Computed values

formula & system & theory & Bader charge of Zn (ground state) [e] & Bader charge of Zn (with the core hole, counting its charge) [e] \\
\hline
clean (10-10) surface of wurtzite ZnO & surface Zn atom (bonded to 3 O, and to Cl of the adsorbate; level with the adsorbate-free surface's top heavy atom; one of 2 alike) beside intact adsorbed HfCl4, adsorbed at an areal density of 0.75/nm² & r2SCAN on r2SCAN+rVV10 geometries & 1.25 & 1.83 \\